{"formula": "PtBiSb", "sg": "R3", "xc": "r2SCAN meta-GGA", "density of states within about 0.4 eV of the Fermi energy [states/eV per atom]": 0.239}
{"formula": "TiRuNi2Si8", "sg": "Cmmm", "case": "at 12 GPa", "xc": "DFT (PBEsol)", "density of states within about 0.4 eV of the Fermi energy [states/eV per atom]": 0.290}